Simulation summary

Formula & Symmetry & Case & Theory & Surface energy γ [J m-2] \\
\hline
LiRhAl2 & Fm-3m & (110) surface & r2SCAN+rVV10 & 1.6 \\
Zr$_4$Ni$_2$N(2 1 1) slab & Fd$\bar{3}$m & without spin polarization & r²SCAN & 2.1 \\